DFT results

[DFT-PBE] RbWF7 (P6_3mc, No. 186): formation enthalpy = -2.77 eV atom⁻¹